Q: What does DFT-PBEsol give for CoFe8 (I4/mmm, No. 139)?
A: The mean density of states in a window of roughly ±0.2 eV centred on E_F is 0.846 states/eV per atom, the degree of spin polarisation around E_F is 32.28 %, the VRH shear modulus G is 100.7 GPa, the polycrystalline Young's modulus (Hill) is 260.4 GPa, the C11 is 305.0 GPa and the C12 is 162.8 GPa.